First-principles data

r2SCAN meta-GGA predicts that zirconium trifluoride (ZrF3) (space group P4/ncc, no. 130) has a V/N of 11.9 Å^3/atom.